{"formula": "orthorhombic Rb2Be2Si2O7", "sg": "Pnn2", "case": "free holes", "xc": "r²SCAN + spin-orbit coupling", "Seebeck coefficient (1e+18 cm⁻³ doping, 300 K) [uV/K]": 659, "Seebeck coefficient (1e+19 cm⁻³ doping, 300 K) [uV/K]": 461, "Seebeck coefficient (1e+20 cm⁻³ doping, 300 K) [uV/K]": 267, "Seebeck coefficient (1e+21 cm⁻³ doping, 300 K) [uV/K]": 105}
{"formula": "orthorhombic Cs2LiAsO4", "sg": "Cmc21", "case": "free holes", "xc": "r²SCAN + spin-orbit coupling", "remark": "The holes are so heavy that they may hop rather than move in bands, which the calculation assumes", "Seebeck coefficient (1e+18 cm⁻³ doping, 300 K) [uV/K]": 766, "Seebeck coefficient (1e+19 cm⁻³ doping, 300 K) [uV/K]": 568, "Seebeck coefficient (1e+20 cm⁻³ doping, 300 K) [uV/K]": 370, "Seebeck coefficient (1e+21 cm⁻³ doping, 300 K) [uV/K]": 172}
{"formula": "trigonal As2Se3", "sg": "P-3m1", "case": "free holes", "xc": "r²SCAN + spin-orbit coupling", "remark": "The undoped crystal's own electrons and holes change the coefficient by 10 μV/K or more up to 10¹⁸ per cm³ at 600 K and up to 10¹⁹ at 900 K, and the second set's often at heavier doping and lower temperature too. Those values, of which some even have their sign reversed, hang on the gap, and on giving electrons and holes the same relaxation time. r2SCAN usually makes a gap too narrow. HSE06 gives these bands a gap of 0.83 eV", "Seebeck coefficient (1e+18 cm⁻³ doping, 300 K) [uV/K]": 585, "Seebeck coefficient (1e+19 cm⁻³ doping, 300 K) [uV/K]": 388, "Seebeck coefficient (1e+20 cm⁻³ doping, 300 K) [uV/K]": 201, "Seebeck coefficient (1e+21 cm⁻³ doping, 300 K) [uV/K]": 72}
{"formula": "A-type Y2O3", "case": "free carriers (electrons)", "xc": "HSE06 + spin-orbit coupling", "Seebeck coefficient (1e+18 cm⁻³ doping, 300 K) [uV/K]": -523, "Seebeck coefficient (1e+19 cm⁻³ doping, 300 K) [uV/K]": -326, "Seebeck coefficient (1e+20 cm⁻³ doping, 300 K) [uV/K]": -146, "Seebeck coefficient (1e+21 cm⁻³ doping, 300 K) [uV/K]": -54}
{"formula": "trigonal Cs2PdC2", "sg": "P-3m1", "case": "free holes", "xc": "HSE06 + spin-orbit coupling", "Seebeck coefficient (1e+18 cm⁻³ doping, 300 K) [uV/K]": 689, "Seebeck coefficient (1e+19 cm⁻³ doping, 300 K) [uV/K]": 491, "Seebeck coefficient (1e+20 cm⁻³ doping, 300 K) [uV/K]": 294, "Seebeck coefficient (1e+21 cm⁻³ doping, 300 K) [uV/K]": 102}
{"formula": "orthorhombic BaMgSe2", "sg": "Cmcm", "case": "free carriers (electrons)", "xc": "HSE06 + spin-orbit coupling", "Seebeck coefficient (1e+18 cm⁻³ doping, 300 K) [uV/K]": -392, "Seebeck coefficient (1e+19 cm⁻³ doping, 300 K) [uV/K]": -203, "Seebeck coefficient (1e+20 cm⁻³ doping, 300 K) [uV/K]": -64}
{"formula": "tetragonal MgBeSn2As4", "sg": "I-4", "case": "free carriers (electrons)", "xc": "HSE06 + spin-orbit coupling", "Seebeck coefficient (1e+18 cm⁻³ doping, 300 K) [uV/K]": -377, "Seebeck coefficient (1e+19 cm⁻³ doping, 300 K) [uV/K]": -192, "Seebeck coefficient (1e+20 cm⁻³ doping, 300 K) [uV/K]": -65, "Seebeck coefficient (1e+21 cm⁻³ doping, 300 K) [uV/K]": -38}
{"formula": "orthorhombic AlPS4", "sg": "P222", "case": "free carriers (electrons)", "xc": "r²SCAN + spin-orbit coupling", "Seebeck coefficient (1e+18 cm⁻³ doping, 300 K) [uV/K]": -664, "Seebeck coefficient (1e+19 cm⁻³ doping, 300 K) [uV/K]": -466, "Seebeck coefficient (1e+20 cm⁻³ doping, 300 K) [uV/K]": -272, "Seebeck coefficient (1e+21 cm⁻³ doping, 300 K) [uV/K]": -96}
{"formula": "monoclinic Li2PtO3", "sg": "C2/m", "case": "free holes", "xc": "HSE06 + spin-orbit coupling", "Seebeck coefficient (1e+18 cm⁻³ doping, 300 K) [uV/K]": 793, "Seebeck coefficient (1e+19 cm⁻³ doping, 300 K) [uV/K]": 595, "Seebeck coefficient (1e+20 cm⁻³ doping, 300 K) [uV/K]": 397, "Seebeck coefficient (1e+21 cm⁻³ doping, 300 K) [uV/K]": 202}
{"formula": "monoclinic MgZn2O3", "sg": "Cc", "case": "free holes", "xc": "HSE06 + spin-orbit coupling", "Seebeck coefficient (1e+18 cm⁻³ doping, 300 K) [uV/K]": 687, "Seebeck coefficient (1e+19 cm⁻³ doping, 300 K) [uV/K]": 490, "Seebeck coefficient (1e+20 cm⁻³ doping, 300 K) [uV/K]": 299, "Seebeck coefficient (1e+21 cm⁻³ doping, 300 K) [uV/K]": 137}
{"formula": "tetragonal Cu2InGaS4", "sg": "I-4", "case": "free holes", "xc": "r²SCAN + spin-orbit coupling", "remark": "The undoped crystal's own electrons and holes change the coefficient by 10 μV/K or more up to 10¹⁹ per cm³ at 900 K, and the second set's often at heavier doping and lower temperature too. Those values hang on the gap, and on giving electrons and holes the same relaxation time. r2SCAN usually makes a gap too narrow. HSE06 gives these bands a gap of 1.67 eV", "Seebeck coefficient (1e+18 cm⁻³ doping, 300 K) [uV/K]": 601, "Seebeck coefficient (1e+19 cm⁻³ doping, 300 K) [uV/K]": 406, "Seebeck coefficient (1e+20 cm⁻³ doping, 300 K) [uV/K]": 228, "Seebeck coefficient (1e+21 cm⁻³ doping, 300 K) [uV/K]": 87}
{"formula": "cubic VRuAs", "sg": "F-43m", "case": "free holes", "xc": "HSE06 + spin-orbit coupling", "Seebeck coefficient (1e+18 cm⁻³ doping, 300 K) [uV/K]": 623, "Seebeck coefficient (1e+19 cm⁻³ doping, 300 K) [uV/K]": 426, "Seebeck coefficient (1e+20 cm⁻³ doping, 300 K) [uV/K]": 234, "Seebeck coefficient (1e+21 cm⁻³ doping, 300 K) [uV/K]": 75}
{"formula": "rhombohedral SnP3", "sg": "R-3m", "case": "free carriers (electrons)", "xc": "HSE06 + spin-orbit coupling", "Seebeck coefficient (1e+18 cm⁻³ doping, 300 K) [uV/K]": 2, "Seebeck coefficient (1e+19 cm⁻³ doping, 300 K) [uV/K]": 2, "Seebeck coefficient (1e+20 cm⁻³ doping, 300 K) [uV/K]": 3, "Seebeck coefficient (1e+21 cm⁻³ doping, 300 K) [uV/K]": 4}
{"formula": "trigonal Ba2CaS3", "sg": "P-3m1", "case": "free holes", "xc": "r²SCAN + spin-orbit coupling", "Seebeck coefficient (1e+18 cm⁻³ doping, 300 K) [uV/K]": 520, "Seebeck coefficient (1e+19 cm⁻³ doping, 300 K) [uV/K]": 329, "Seebeck coefficient (1e+20 cm⁻³ doping, 300 K) [uV/K]": 175, "Seebeck coefficient (1e+21 cm⁻³ doping, 300 K) [uV/K]": 76}
{"formula": "Ce(AsO4)F", "sg": "Pnma", "case": "holes", "xc": "HSE06 + spin-orbit coupling", "Seebeck coefficient (1e+18 cm⁻³ doping, 300 K) [uV/K]": 620, "Seebeck coefficient (1e+19 cm⁻³ doping, 300 K) [uV/K]": 423, "Seebeck coefficient (1e+20 cm⁻³ doping, 300 K) [uV/K]": 231, "Seebeck coefficient (1e+21 cm⁻³ doping, 300 K) [uV/K]": 79}
{"formula": "K3AuGe4", "sg": "Pmmn", "case": "holes", "xc": "r²SCAN + spin-orbit coupling", "remark": "The undoped crystal's own electrons and holes change the coefficient by 10 μV/K or more up to 10¹⁸ per cm³ at 900 K, and the second set's often at heavier doping and lower temperature too. Those values hang on the gap, and on giving electrons and holes the same relaxation time. r2SCAN usually makes a gap too narrow. HSE06 gives these bands a gap of 1.13 eV", "Seebeck coefficient (1e+18 cm⁻³ doping, 300 K) [uV/K]": 583, "Seebeck coefficient (1e+19 cm⁻³ doping, 300 K) [uV/K]": 384, "Seebeck coefficient (1e+20 cm⁻³ doping, 300 K) [uV/K]": 186, "Seebeck coefficient (1e+21 cm⁻³ doping, 300 K) [uV/K]": 54}